| crystal | space group | functional | average bond length from La to its 6 closest atoms [angstrom] |
|---|---|---|---|
| La₃LuS₄TeSe | P1, no. 1 | HSE06 | 2.948 |